Computed values

Within DFT (LDA), Ga2SbP [P-4m2] is found to have a formation energy referenced to the F-43m phases of GaSb and GaP of 70.66 meV/atom.